Calculated properties

At the HSE06 level, V_O with 2 N substituted for 2 adjacent O near the amorphous SiO2/amorphous InGaZnO4 interface (model 2) (depth in a-SiO2 = 0.4 Å, relative to interface 1) (remark: one site in one model; a nearby site is lower; a lower state of another sort isn't counted; includes a wider rearrangement of the stack; this method missed its lab check) shows an ε(+1/0) − E_VBM, a-InGaZnO4 of 1.06 eV.
At the HISS level, an O vacancy near the interface of amorphous Al2O3 on amorphous InGaZnO4 (0.2 Å into the amorphous InGaZnO4 from interface 1, at a site bonded to 1 Al + 1 Ga + 1 Zn) (remark: one site in one model; one charge is only metastable; the glass itself may hold the carrier; a lower structure may be missing; the same calculation in HSE06 missed its lab check) shows an ε(+2/+1) − E_VBM, a-InGaZnO4 of 3.95 eV.